Within r²SCAN, Y5Al4 (P2_1/c) is found to have an elastic constant (C11) of 100 GPa, an elastic constant (C12) of 43.6 GPa, an elastic constant (C13) of 41.6 GPa, an elastic constant (C22) of 99.4 GPa, an elastic constant (C23) of 46.2 GPa and an elastic constant (C33) of 73.2 GPa.
Within r²SCAN+rVV10, Pr3TiSb5 (P6_3/mcm) is found to have a nearest neighbours (Ti–Sb) of 2.85 Å, a nearest neighbours (Sb–Sb) of 3.12 Å and a nearest neighbours (Pr–Sb) of 3.19 Å.